First-principles data

compound  space group  method  film's extinction coefficient k at 365 nm  film's refractive index n at 365 nm
Ca4Y2Al7Cr2SiO24  P1  r²SCAN+U with the gap of HSE06, with independent particles  0.36  1.89
Cu2SiTe3  Cc  r²SCAN+rVV10 with the gap of HSE06, with independent particles  1.66  3.17
HfIn  R-3m  r²SCAN, with independent particles  3.21  1.99
KAsO3  P-1  r²SCAN with the gap of HSE06, with independent particles  0.00  1.65
BaAgGa6  P4/mmm  r²SCAN, with independent particles  3.59  2.11
L11 PdAg  R-3m  r²SCAN, with independent particles  2.52  1.67
HfTa3C2  P3m1  r²SCAN, with independent particles  2.27  2.91
HoTi6Sn4  R-3m  r²SCAN+rVV10, with independent particles  2.18  2.72
ZrTaO4  P21/c  r²SCAN, with independent particles  0.02  2.00
Li4Ba3Bi4  Immm  r²SCAN, with independent particles  2.65  3.14
AcHg2In  Fm-3m  r²SCAN+rVV10, with independent particles  3.33  1.65
MnNi7  Fm-3m  r²SCAN, with independent particles  3.05  1.80
Ni12Pt3Al  P4/mmm  r²SCAN, with independent particles  2.88  1.46
HfCuGeAs  P4/nmm  r²SCAN, with independent particles  2.36  3.28
BaAuSi  P-6m2  r²SCAN, with independent particles  1.29  1.99
Ni34Mn3O40  I4/mmm  r²SCAN+U with the gap of HSE06, with independent particles  0.03  2.49